Computed values

formula, space group, theory, remark, enthalpy of mixing ΔH_mix from the P4/mmm end members Pt2CuAl and Ag2CuAl [meV atom⁻¹]
AgPtCuAl, "Pmmm, No. 47", EAM (force field), doubtful: the cell and its end members may not have kept one structure, 122.7